* chalcopyrite CuGaTe2 (I-42d): DFT (PBEsol) lattice parameter along the a axis 5.984 angstrom, unit cell dimension c 11.953 angstrom [experiment: a = 6.013, c = 11.92 Å (chalcopyrite)]